Computed values

crystal & space group & case & theory & remark & result \\
\hline
monoclinic hafnium dioxide & - & Ru(Hf), net spin moment: 0 μB for charge -2, 1 μB for charge -3 & r2SCAN & a lower electronic state was found; one charge is never the lowest (negative U); the carrier changes its orbital on the way; one vibration describes it poorly; from an extrapolated curve; such barriers missed their lab check, and real ones can be far lower & classical electron capture barrier at charge -2 from the configuration coordinate diagram 1.13 eV; activation barrier for capture of an electron at charge -2, Marcus model 0.47 eV \\
4H-carborundum & P63mc, #186 & Cd(Si), at the h site of Si, total magnetic moment 1 μ_B for q = -1 and 0 μ_B for q = -2 & HISS & from an extrapolated curve; such barriers missed their lab check, and real ones can be far lower & classical barrier to hole trapping by the defect in charge state -2, from configuration-coordinate curves 1.36 eV \\
InGaZnO4 & P2/m & vacancy of O next to interstitial H, with its cations ordered, on the O site with 3 In + 1 Zn neighbours at a mean 2.12 Å, net spin 1 μB at charge +2 and 0 μB at charge +1, in a metastable form at charge +1 & r2SCAN & one charge is never the lowest (negative U); the pair isn't bound at some charges; one vibration describes it poorly; such barriers missed their lab check, and real ones can be far lower & classical electron capture barrier at charge +2 from the configuration coordinate diagram 0.05 eV; activation barrier for capture of an electron at charge +2, Marcus model 0.05 eV; nonradiative hole capture barrier in the Marcus approximation, charge state +1 before capture 0.02 eV \\
β-trisilicon tetranitride & - & Ti(i), net spin moment: 1 μB for charge -1, 0 μB for charge -2 & DD-r2SCAN & one charge is never the lowest (negative U); a lower electronic state was found; such barriers missed their lab check, and real ones can be far lower & classical electron capture barrier at charge -1 from the configuration coordinate diagram 0.06 eV; activation barrier for capture of an electron at charge -1, Marcus model 0.03 eV \\
wurtzite GaN & P63mc & Hg on Ga's site, net spin 1 μB at charge 0 and 0 μB at charge -1 & r2SCAN & from an extrapolated curve; such barriers missed their lab check, and real ones can be far lower & classical barrier to hole trapping by the defect in charge state -1, from configuration-coordinate curves 0.02 eV; nonradiative hole capture barrier in the Marcus approximation, charge state -1 before capture 0.01 eV \\
diamond cubic Si & Fd-3m & In on Si's site next to a vacancy of Si, net spin 0 μB at charge +1 and 1 μB at charge 0 & HSE06 & it has rearranged away from the named sites; such barriers missed their lab check, and real ones can be far lower & classical barrier to hole trapping by the defect in charge state 0, from configuration-coordinate curves 0.77 eV; nonradiative hole capture barrier in the Marcus approximation, charge state 0 before capture 0.73 eV \\